Task: estimate the r2SCAN+rVV10 with HSE06 band edges result for the Nb (100) [Im-3m]/Cs2ZrCl6 (100) [Fm-3m] contact (remark: this method failed a lab check: a barrier's change between two metals on one substrate).
Answer: electron barrier 0.50 eV and hole barrier 4.42 eV

Q: What does r2SCAN with hybrid band edges give for the a-Si0.7Lu0.3O1.85–4H-SiC interface (remark: a learned potential made the glass; this method failed a lab check: barrier for electrons)?
A: The electron barrier is 1.773 eV.

Task: estimate the r2SCAN+rVV10 with HSE06 band edges result for the Ta3AlC2 (0001) [P63/mmc]/RuGa2 (001) [Fddd] contact (remark: this method failed a lab check: a barrier's change between two metals on one substrate).
Answer: electron barrier 0.68 eV and hole barrier -0.09 eV

Task: estimate the r2SCAN with HSE06 band edges result for NbIr on c-BN (001) (remark: this method failed its lab check).
Answer: electron barrier 3.27 eV and hole barrier 2.51 eV

Task: estimate the r2SCAN+rVV10 with HSE06 band edges result for Mo (110) in contact with BaWO4 (101).
Answer: electron barrier 1.84 eV

Q: What does r2SCAN+rVV10 with HSE06 band edges give for the Bi3Se4 (0001) [R-3m]/AgGaTe2 (101) [I-42d] contact (remark: this method failed a lab check: a barrier's change between two metals on one substrate)?
A: The electron barrier is 0.66 eV and the hole barrier is 0.39 eV.

Q: What does r2SCAN with HSE06 band edges give for Ni3Si on ZnO (0001) (remark: this method failed its lab check)?
A: The electron barrier is 0.18 eV and the hole barrier is 2.32 eV.

Task: estimate the r2SCAN with HSE06 band edges result for VNi2Ga on AlGaN2 (000-1) (remark: this method failed its lab check).
Answer: electron barrier 2.61 eV and hole barrier 1.57 eV

Task: estimate the r2SCAN with HSE06 band edges result for CrSi on 3C-SiC(001) (remark: this method failed its lab check).
Answer: electron barrier 0.29 eV and hole barrier 1.94 eV

Task: estimate the r2SCAN+rVV10 with HSE06 band edges result for the TaAs2 (20-1) [C2/m]/KCuO2 (010) [Cmcm] contact (remark: this method failed a lab check: a barrier's change between two metals on one substrate).
Answer: electron barrier 1.66 eV and hole barrier 1.28 eV

Q: What does r2SCAN+rVV10 with HSE06 band edges give for I4/mmm In(110) on C2/c CaAl4O7(11-1) (remark: this method failed a lab check: a barrier's change between two metals on one substrate)?
A: The electron barrier is 2.03 eV and the hole barrier is 3.85 eV.

Q: What does r2SCAN with HSE06 band edges give for HfSi2 on GaSb (100) (remark: this method failed a lab check: a barrier's change between two contacts on one III–V crystal; this method failed a lab check: a barrier's change between two nitrides or other such compounds on Si or Ge)?
A: The electron barrier is 0.20 eV and the hole barrier is 0.34 eV.

Q: What does r2SCAN+rVV10 with HSE06 band edges give for the TaSb2 (001) [C2/m]/Ba2ZnN2 (110) [I4/mmm] contact (remark: this method failed a lab check: a barrier's change between two metals on one substrate)?
A: The electron barrier is -0.03 eV and the hole barrier is 1.22 eV.

Q: What does r2SCAN+rVV10 with HSE06 band edges give for the YPt3 (100) [Pm-3m]/KNO3 (11-20) [R3m] contact (remark: this method failed a lab check: a barrier's change between two metals on one substrate)?
A: The electron barrier is 0.57 eV and the hole barrier is 4.48 eV.

Task: estimate the r2SCAN with HSE06 band edges result for Pd2Ga on Si (110) (remark: this method failed its lab check).
Answer: electron barrier 0.62 eV and hole barrier 0.50 eV

Q: What does r2SCAN+rVV10 with HSE06 band edges give for Nb (110) in contact with baddeleyite-structured ZrO2 (−111)?
A: The electron barrier is 1.26 eV.

Q: What does r2SCAN with HSE06 band edges give for Pd3Pb on c-BN (001) (remark: this method failed its lab check)?
A: The electron barrier is 3.54 eV and the hole barrier is 2.24 eV.

Task: estimate the r2SCAN with HSE06 band edges result for ZrW2 on diamond(001) (remark: this method failed its lab check).
Answer: electron barrier 3.95 eV and hole barrier 1.34 eV

Q: What does r2SCAN with HSE06 band edges give for Ni2B on diamond (111) (remark: this method failed its lab check)?
A: The electron barrier is 4.56 eV and the hole barrier is 0.74 eV.

Task: estimate the r2SCAN with HSE06 band edges result for BeAu on ZnO (10-10) (remark: this method failed its lab check).
Answer: electron barrier -0.17 eV and hole barrier 2.67 eV

Q: What does r2SCAN with HSE06 band edges give for ErSb on Ga2AsP(001) (remark: this method failed a lab check: a barrier's change between two contacts on one III–V crystal; this method failed a lab check: a barrier's change between two nitrides or other such compounds on Si or Ge; 4f levels left out)?
A: The electron barrier is 0.60 eV and the hole barrier is 1.20 eV.

Q: What does r2SCAN+rVV10 with HSE06 band edges give for monolayer ZrS2/VTe2 (remark: this method failed a lab check: a barrier's change between two contacts, against spectra)?
A: The electron barrier is 0.281 eV and the hole barrier is 1.705 eV.

Q: What does r2SCAN+rVV10 with HSE06 band edges give for Ca (111) in contact with LaScO3 (100)?
A: The electron barrier is 1.25 eV.

Q: What does r2SCAN with HSE06 band edges give for HfOs on CdSe(0001) (remark: this method failed its lab check)?
A: The electron barrier is -0.13 eV and the hole barrier is 1.55 eV.

Task: estimate the r2SCAN+rVV10 with HSE06 band edges result for the CuSe2 (010) [Pnnm]/Gd3NbO7 (010) [Cmcm] contact (remark: this method failed a lab check: a barrier's change between two metals on one substrate; 4f levels left out).
Answer: electron barrier 2.11 eV and hole barrier 2.15 eV

Q: What does r2SCAN+rVV10 with HSE06 band edges give for monolayer MoSi2N4/PdBi2 (remark: this method failed a lab check: a barrier's change between two contacts, against spectra)?
A: The electron barrier is 0.15 eV and the hole barrier is 2.227 eV.

Q: What does r2SCAN with HSE06 band edges give for NbB2 on ZnO (10-10) (remark: this method failed its lab check)?
A: The electron barrier is 0.02 eV and the hole barrier is 2.48 eV.

Task: estimate the r2SCAN with hybrid band edges result for the a-Ca0.6Ta0.4O1.6–GaN interface (remark: a learned potential made the glass; this method failed a lab check: barrier for electrons).
Answer: electron barrier 1.793 eV

Q: What does r2SCAN+rVV10 with HSE06 band edges give for Pm-3m FeNi3(111) on P41212 TeO2(101) (remark: this method failed a lab check: a barrier's change between two metals on one substrate)?
A: The electron barrier is 2.20 eV and the hole barrier is 1.93 eV.

Task: estimate the r2SCAN+rVV10 with HSE06 band edges result for R-3m Pt2Te3(0001) on P3121 Se(10-10) (remark: this method failed a lab check: a barrier's change between two metals on one substrate).
Answer: electron barrier 0.81 eV and hole barrier 0.77 eV

Task: estimate the r2SCAN with HSE06 band edges result for VIr on Ge(111) (remark: this method failed its lab check).
Answer: electron barrier 0.62 eV and hole barrier 0.03 eV

Q: What does r2SCAN with hybrid band edges give for the a-Al0.9Hf0.1O1.55–GaAs interface (remark: a learned potential made the glass; this method failed its lab check)?
A: The electron barrier is 2.441 eV and the hole barrier is 3.434 eV.